Computed values

compound & space group & method & lowest optical phonon at the zone centre (negative if imaginary) [cm⁻¹] \\
\hline
Nb2Se & P4/nmm, tetragonal & r2SCAN+D3(BJ) & 53.20 \\